First-principles data

Calculations on a-Sc2O3 deposited on 1L-MoS2 with r²SCAN with hybrid band edges (remark: a learned potential made the glass; this method failed its lab check) yield an electron barrier of 2.742 eV and a hole barrier of 0.947 eV.